First-principles data

[optB88-vdW on rev-vdW-DF2 geometries] uncoated beta-Ga2O3(010), ordered monolayer of the thiol C10H5F17S (R-SH → RS* + H*, R = 1H,1H,2H,2H-perfluorodecyl, H* on a surface anion), coverage 1.46 molecules nm⁻², 1 per surface cell (remark: this kind of calculation missed its lab check; such changes were mostly too negative): work function change upon coating (vacuum level shift, no band bending) = -0.94 eV